PBEsol gives orthorhombic strontium nitride SrN6 (0 1 0) (Fddd) (8.6 Å thin film) a γ_surf of 0.35 J/m^2.
SG4 predicts that tetragonal zirconium titanium vanadium nitride ZrTi2V2N5 (1 1 0) (I4/mmm) (8.5 Å thin film) (remark: doubtful: it includes the strain energy of another functional's geometry) has a γ_surf of 1.28 J/m^2.
PBEsol gives tetragonal sodium magnesium indium selenide NaMg2InSe4 (1 0 0) (I-42m) (6.2 Å thin film) a γ_surf of 0.56 J/m^2.
BEEF-vdW gives the (110) surface of RhCu4Zn5 (P4/mmm) (6.3 Å film) (remark: doubtful: it includes the strain energy of another functional's geometry) a γ_surf of 1.10 J/m^2.
r2SCAN predicts that orthorhombic Mg-Pt-Bi compound Mg8Pt2Bi3 (1 1 0) (Cmmm) (15.3 Å thin film) (remark: doubtful: it includes the strain energy of another functional's geometry) has a γ_surf of 0.68 J/m^2.
SevenNet-l3i5 (machine-learned potential) predicts that the (100) surface of SrAuZnSi2 (I-4m2) (4.3 Å film) has a γ_surf of 0.62 J/m^2.
HSE06 gives monoclinic niobium vanadium antimonide NbVSb4 (0 1 0) (Cm) (5.4 Å thin film) (remark: doubtful: it includes the strain energy of another functional's geometry) a γ_surf of 1.21 J/m^2.
HSE06 predicts that the (11-20) surface of Ni3Cu (R-3m) (4.9 Å film) (remark: doubtful: it includes the strain energy of another functional's geometry) has a γ_surf of 1.84 J/m^2.
HISS gives the (100) surface of In3Ga2As2Sb3 (I-4m2) (6.6 Å film) (remark: doubtful: it includes the strain energy of another functional's geometry) a γ_surf of 0.58 J/m^2.
HISS+SOC predicts that orthorhombic tantalum nickel phosphide TaNiP (0 1 0) (Pnma) (5.3 Å thin film) (remark: doubtful: it includes the strain energy of another functional's geometry) has a γ_surf of 2.60 J/m^2.
r2SCAN gives orthorhombic LaNi2SbN (1 0 0) (Cmcm) (7.5 Å thin film) a γ_surf of 1.20 J/m^2.
HSEsol predicts that the (001) surface of RuGa2 (Fddd) (13.0 Å film) (remark: doubtful: it includes the strain energy of another functional's geometry) has a γ_surf of 2.18 J/m^2.